When ZrCaGeO$_5$ (space group C2/c) (-0.8% biaxial strain in the (001) plane) is calculated with r²SCAN, the strain-induced change in total energy is 1.149 meV atom⁻¹ and the mean in-plane normal stress in the tension-positive convention is -1.736 GPa.
We ran GGA-PBEsol on PbSnGe$_2$ (space group Pmc2$_1$) (+1.6% biaxial strain in the (001) plane) and found that its N(E) within ~0.2 eV of E$_F$ is 0.106 states/eV per atom, its strain-induced change in total energy is 5.016 meV atom⁻¹ and its mean in-plane normal stress in the tension-positive convention is 1.630 GPa.
When Cd$_4$Se$_3$Te (space group Pm) is calculated with LDA, the V/N is 28.4 Å³/atom.
We ran HSE on Cu2NiSiO4 (space group P2/m) (-1.6% uniaxial strain along [001]) and found that its magnetization M is 0.25 μ_B/atom.